Calculated properties

rutile IrO₂ was studied in DFT (r2SCAN), where its near-Fermi-level density of states (DOS, window half-width ≈ 0.2 eV) equals 0.486 states/eV per atom.
Within MEAM (force field), Co15Al4 [P4/mmm] is found to have a minimum optical phonon frequency ω_min at the Γ point (imaginary modes negative) of 70.63 1/cm.